r2SCAN-D4//ωB97X-D3(BJ) predicts that SbF⁻ formation by electron attachment to gas-phase SbF2 with loss of a neutral fluorine atom (remark: not checked against measurements) has a thermochemical onset at 0 K of 3.30 eV.
RPBE predicts that a single gold adatom on a bare TiC(100) surface (unreacted with the surface) (remark: the same calculation in r2SCAN+rVV10 missed its lab check) has an atomic binding energy to the surface, referenced to the atom in vacuum (positive if bound) of 1.53 eV.
PBEsol on r2SCAN geometries gives the coherent twin boundary through the cations on (111) in TiN (Fm-3m) (remark: not checked against measurements) a planar fault energy of 396 mJ/m².
binary-encounter-Bethe (BEB) theory on Hartree-Fock orbitals with an ωB97M-V threshold gives gaseous Cr(OH)2 (name: dihydroxochromium) (remark: not checked against measurements; Hartree-Fock's electronic state may differ from DFT's) a total ionization cross section at an incident electron energy of 70 eV of 6.84 Å², a total ionization cross section at an incident electron energy of 100 eV of 7.05 Å², a total ionization cross section at an incident electron energy of 200 eV of 6.19 Å², a total ionization cross section at an incident electron energy of 500 eV of 3.97 Å² and a total ionization cross section at an incident electron energy of 1000 eV of 2.50 Å².
transition-state theory on RPBE//r2SCAN+rVV10 gives the reaction GeH4(g) + H* → GeH3* + H2(g) (exchange with a surface group; the molecule's Ge atom gives one of its own H atoms to the leaving group, and takes the surface's) at a surface Ge atom next to Ge on H-passivated Si(001)-(2×1) (2.36 nm² cell) (remark: not checked against measurements; a lower path may exist) a base-10 logarithm of the per-site rate (s⁻¹, per free site) of barrier crossing from the gas at 1 Torr and 400 °C of -11.4, a base-10 logarithm of the per-site rate (s⁻¹, per free site) of barrier crossing from the gas at 1 Torr and 600 °C of -7.5, a base-10 logarithm of the per-site rate (s⁻¹, per free site) of barrier crossing from the gas at 1 Torr and 800 °C of -5.1 and a base-10 logarithm of the per-site rate (s⁻¹, per free site) of barrier crossing from the gas at 1 Torr and 1000 °C of -3.3.
RPBE//rev-vdW-DF2 gives CH3CH(O)CH2NCH2 adsorbed on Ni-terminated δ-Ni2Si(100) (axes b < a < c) (remark: the same calculation in rev-vdW-DF2 missed its lab check) a formation energy relative to CH4(g), NH3(g), H2O(g) and H2(g) of 4.92 eV.
r2SCAN meta-GGA predicts that a Cl(i) center in Ta (tantalum metal) (Im-3m) has a ΔV_rel, 216-site supercell of 18.9 Å3, a d_min(defect–Ta) of 2.23 Å and a net atomic charge of the Cl defect atom from Bader analysis of -1.34 e.
TASK gives missing O atom with 2 H atoms added, near the boundary of amorphous SiO2 on amorphous InGaZnO4 (6.4 Å into the amorphous InGaZnO4 from interface 1) (remark: one site in one model; the glass itself may hold the carrier; the passivant doesn't stay bonded at the defect; includes a wider rearrangement of the stack; an unsure charge correction; its depth differs with its charge; the same calculation in HSE06 missed its lab check) a +4/+2 trap level above the valence band edge of amorphous InGaZnO4 of 2.00 eV.
transition-state theory on CCSD(T)//PBE0-D3(BJ) predicts that the gas-phase reaction Rh(EtCp)(CO)2 + NH3 → Rh(NH2)(CO)2 + EtCpH (remark: not checked against measurements; the saddle lies below the separated products; the barrier from the reactants' complex may be much higher) has a log10 of the reaction frequency per molecule (s⁻¹) in 100 Pa of co-reactant at 200 °C of -12.5, a log10 of the reaction frequency per molecule (s⁻¹) in 100 Pa of co-reactant at 300 °C of -9.9 and a log10 of the reaction frequency per molecule (s⁻¹) in 100 Pa of co-reactant at 400 °C of -8.1.
PBE0-D3(BJ) predicts that the gas-phase reaction SiH4 + NH3 → SiH3(NH2) + H2 has an absolute wavenumber of the transition state's imaginary normal mode of 1365 cm⁻¹, a N-H distance of the breaking bond at the TS of 1.193 Å, a Si-H distance of the breaking bond at the TS of 1.882 Å, a H-H distance of the forming bond at the TS of 1.169 Å and a dTS(Si-N), forming bond of 1.877 Å.
HSE06 on r2SCAN+rVV10 geometries gives a free-standing (001) slab of monoclinic (P21/c) ZrO2 with 6 cation layers (with 4 H2O taken up on each face per 27 Å² cell) (remark: not checked against measurements; some molecules are loosely bound and turn easily; sensitive to the arrangement of H; the k-mesh can miss a band edge) an electron affinity measured from the bulk EC to the mean of the two surface vacuum levels of 2.33 eV.
LAK + Boltzmann transport with a constant mean free path gives Ta5N6 (P63/mcm) (r2SCAN structure) (remark: not checked against measurements) a transverse orbital magnetoresistance Δρ/ρ at Bλ = 100 T nm (averaged over three axes) of 2.2 %, a transverse orbital magnetoresistance Δρ/ρ at Bλ = 1000 T nm (averaged over three axes) of 39 %, an orbital Δρ∥/ρ0 averaged over three axes at Bℓ = 100 T·nm of 1.0 % and an orbital Δρ∥/ρ0 averaged over three axes at Bℓ = 1000 T·nm of 16 %.